Simulation summary

H-transfer step from adsorbed CH3CHCHC to the Rh(211) surface, CH3CHCHC* → CH2CHCHC* + H* by harmonic transition-state theory on rev-vdW-DF2 (remark: this method missed its lab check on barriers) -> log10 kf(200 °C) in s⁻¹ 10.3, log10 kf(300 °C) in s⁻¹ 10.7, log10 kf(400 °C) in s⁻¹ 10.9, log10 kb (s⁻¹ per site, unit coverages) at 300 °C 6.8
amorphous oxide with a metal composition of In:Ga:Zn = 2:1:1, In atom (bonded to 5 O; 3.38 Å from the defect) at interstitial H (charge -1; as a hydroxyl; nearest metals In at 2.4 Å, In at 2.6 Å, Zn at 2.6 Å, In at 2.6 Å and In at 3.3 Å) by HSE06 on r2SCAN geometries (remark: such values missed their lab check, which had only other elements; a learned potential made the glass; it may ionize in a larger cell; metals trap two of the electrons, and in HSE06 such forms are almost never as stable as charge +1) -> ¹¹⁵In quadrupolar coupling constant C_Q 207 MHz
the 180° domain wall on (100) in polar orthorhombic (Pca21) HfO2, with the tetragonal pattern kept and the polar layers shifted by half a cell by r2SCAN+rVV10 (remark: not checked against measurements; the top may be too high, as the path runs back on itself) -> DW motion barrier for a uniform one-step displacement of the whole wall, O confined to its cation tetrahedron 7.7 mJ/m²
Al–Pt pair (neutral atoms, isolated), lowest unrestricted SCF solution located by scalar-relativistic r2SCAN -> S² expectation value at an internuclear distance of 1.2 Å 0.76, S² expectation value at an internuclear distance of 1.3 Å 0.77, S² expectation value at an internuclear distance of 1.4 Å 0.77, S² expectation value at an internuclear distance of 1.5 Å 0.77, S² expectation value at an internuclear distance of 1.6 Å 0.76, S² expectation value at an internuclear distance of 1.8 Å 0.76
trimethylsilylated α-cristobalite SiO2(101) (2.4 OSiMe3/nm², 2.4 OH/nm²), C atom (in C3H9Si; bonded to 3 H and Si; one of 3 alike) of the adsorbed product of the step O-H* + SiMe3(NMe2) → O-SiMe3* + HNMe2, 0.61 nm⁻² coverage by HSE06 ΔSCF on r2SCAN+rVV10 geometries (remark: not checked against measurements; one of several forms of this termination; the product may have lower forms) -> ΔBE(C 1s) vs. C bonded to 3 H and 1 Si in Me3SiNMe2(g) -0.88 eV
clean (110) facet of W, reaction [S]* + Mo(NtBu)2(NMe2)2 → NMe2* + [S]Mo(NtBu)2(NMe2)* (Mo(NtBu)2(NMe2)2 = bis(tert-butylimido)bis(dimethylamido)molybdenum) at a full inhibitor layer of butanethiol (bound by BuSH → C4H9* + S* + ½ H2; 2.7 per nm²), surface cell area 1.48 nm² by r2SCAN+rVV10 (remark: not checked against measurements; an unconfirmed saddle) -> transition-state level, with the zero of energy at the separated reactants 1.03 eV, ETS − EIS, with the adsorbed state as initial state (IS) 1.91 eV
NEt3 adsorbed on TiN(111), with a full layer of O in the places of the next N, and H on one O in three, intact molecule, surface coverage 1.08 nm^-2 by r2SCAN+rVV10 (remark: an idealized termination; at best metastable, as a reacted form is lower in r2SCAN+rVV10) -> nearest nonbonded approach of adsorbate H to surface Ti 3.00 angstrom, largest-magnitude change in C-C bond length on adsorption (signed) 0.015 angstrom, largest C-H bond length change, adsorbed minus free molecule -0.014 angstrom
Si dangling-bond defect with one Si–O and two Si–Si back bonds near the interface of the HfO2/nitrided SiO2 bilayer on (001)-oriented Si, 0.4 Å into the Si from interface 4, the lower (001) face of Si against SiO2, Fermi level at the VBM of Si, against H2 molecules by HISS (remark: one site in one model; not checked against measurements) -> formation energy of the charge state +1 defect from the hydrogen-passivated site 1.11 eV, formation energy of the charge state 0 defect from the hydrogen-passivated site 1.45 eV, formation energy of the charge state -1 defect from the hydrogen-passivated site 2.90 eV